Computed values

a shorted metal-ferroelectric-metal structure of Pca2_1 Hf0.5Zr0.5O2(001) with N-terminated TiN(111) as top and bottom electrodes (8 cation planes thick, ordered alloy, rock-salt TiN strained to fit the film, abrupt single-domain model, polarization counted from cubic fluorite, with 1/2 O added and 1/2 H added for each outermost cation at its top interface) was studied in LDA on r²SCAN+rVV10 geometries (remark: not checked against measurements; an electrode reconstructed; such voltages were far off in lab checks, mostly with the wrong sign), where its built-in bias Vbi (TE minus BE electron barrier, D = 0) equals -0.34 V.